Calculated properties

Formula, System, Functional, Remark, "Core-level Hf 4f7/2 binding energy (from the vacuum level of the adsorbate-free surface, calibrated to one measured line) [eV]"
"hydroxylated monoclinic HfO2(-111), with 2.3 terminal OH and 2.3 bridging OH per nm²", "surface Hf atom (bonded to 6 O, and to O of the adsorbate; 1.5 Å below the adsorbate-free surface's top heavy atom) beside the adsorbed product of the step O-H* + O-MoO2Cl* → (O)2MoO2* + HCl (earlier: MoO2Cl2 binds at O-H and loses Cl as HCl), coverage 0.76 per nm²", HSE06 ΔSCF on r²SCAN+rVV10 geometries, "its lab check passed, but had no case like this; its calibration, in a metal, may not carry over; the product may have lower forms; less sure for a transition metal in a compound", 21.39